Simulation summary

According to hybrid DFT (HSE06), S on Cl's site in antifluorite K2PtCl6 (Fm-3m) has an E(+1/0) - E_VBM of 1.01 eV, an E_CBM - E(+1/0) of 2.06 eV, an E(0/-1) - E_VBM of 2.80 eV and an E_CBM - E(0/-1) of 0.27 eV.